r²SCAN gives orthorhombic Sb2Te3 (#43) (remark: doubtful: it relaxed to a cell whose proportions differ from the given one's by over 8%) a mean electron effective mass of 0.17 m_e.
r2SCAN+rVV10 predicts that InSiTe3 (P-31m) has a formation energy of -0.3 eV/atom.
HSE06 predicts that a neutral missing indium atom (V(In)) in a sheet of InGeS3 (30-atom cell) (remark: doubtful) has a work function of 5.7 eV.
r2SCAN+rVV10 predicts that a neutral O interstitial in PtNi2B (Cmcm) (24-atom cell) has a density of states within about 0.4 eV of the Fermi level of 0.618 states/eV per atom.
SCAN gives rhombohedral Ca2Al3GaB4O14 (#146) (remark: doubtful: it includes the strain energy of another functional's geometry) an energy of mixing from CaAl2B2O7 and CaGa2B2O7 in the R-3c structure of -0.263 meV/atom.
HSE06 gives the tetragonal NaAg2AsO4 (100) surface (#121) (9.9 Å film) a theoretical smallest direct gap of 2.262 eV.
HSE12s+SOC gives the (010) surface of GaAlSSe2 (Cc) (11.5 Å film) an ionization energy of 6.6 eV.
HSE12s predicts that monoclinic Sr4Pt2Cu6PbAs7 (#8) (far pair) has a density of states within about 0.4 eV of the Fermi level of 0.302 states/eV per atom.
PBEsol predicts that neutral iridium on the tantalum site (Ir(Ta)) in tetragonal TaWIr6 (#123) (32-atom cell, from the pure elements) has a formation energy of 3.1 eV.
r2SCAN+SOC gives a gallium substitutional on indium (Ga(In)) (12-fold site) in hexagonal BaPt4In6 (#187) (1 in 18) (remark: doubtful: it includes the strain energy of another functional's geometry) a substitution energy of 0.1 eV.
r2SCAN+D3(BJ)-ATM gives a neutral oxygen interstitial (O(i)) in rhombohedral InAl2BP4 (#160) (32-atom cell) a theoretical widest gap near the Fermi level of 0.207 eV and a theoretical gap between filled and empty levels of 0.207 eV.
HISS gives the tetragonal FrNa2AsS4 (100) surface (#121) (14.4 Å film) a theoretical smallest direct gap of 3.636 eV.
r²SCAN predicts that monoclinic Cd3Zn2S5 (#8) has a formation energy of -0.9 eV/atom.
HSEsol predicts that the hexagonal ScV2B6 (10-10) surface (#191) (9.1 Å film) has a theoretical band gap of 0.0 eV.
BEEF-vdW predicts that hexagonal Ca3RhGa3Ge2 (#189) has a theoretical band gap of 0.0 eV.
HSE06 gives a zinc substitutional on cadmium (Zn(Cd)) (next to 3 S and 1 Se) in triclinic Cd6S4SeTe (#1) (1 in 24) a theoretical widest gap near the Fermi level of 1.242 eV and a theoretical gap between filled and empty levels of 1.242 eV.
PBEsol gives the (101) surface of Ti4CuBi2 (I4/mcm) (6.5 Å film) a density of states within about 0.2 eV of the Fermi level of 1.540 states/eV per atom.
r²SCAN gives CsK5H4F2 (C2/m) a bulk modulus of 19 GPa.
r²SCAN gives neutral iron on the platinum site (Fe(Pt)) (site 1 of 4) in tetragonal Zr2FePt9 (#123) (24-atom cell) (remark: not the ground state) a density of states within about 0.4 eV of the Fermi level of 0.367 states/eV per atom, a spin polarisation near the Fermi level of -39.70 %, a net spin moment of the cell of 12.96 μB and a largest spin moment on one atom of 3.575 μB.
r²SCAN gives monoclinic Sc2CoSiGe (#12) an elastic Debye temperature of 520.7 K.
HSE06 gives the (010) surface of MgCdHg3Te5 (Imm2) (6.9 Å film) an electron affinity of 3.8 eV.
HSE06 gives the tetragonal Cs2OsCl5Br (100) surface (#107) (14.6 Å film) an ionization energy of 6.2 eV.
r2SCAN+D3(BJ)-ATM predicts that a neutral missing rubidium atom (V(Rb)) (next to 2 Br, 3 Cl and 1 H) in monoclinic Rb4HCl2Br (#10) (32-atom cell) has a net spin moment of the cell of 1 μB and a largest spin moment on one atom of 0.374 μB.
HSE12s gives the (100) surface of SrMgSi (Pnma) (15.5 Å film) a theoretical band gap of 0.2 eV.